Co4AgPd3 (space group R-3m) was studied in WC (remark: doubtful: it includes the strain energy of another functional's geometry), where its energy of mixing from CoAg and CoPd in the R-3m structure equals 14.14 meV/atom.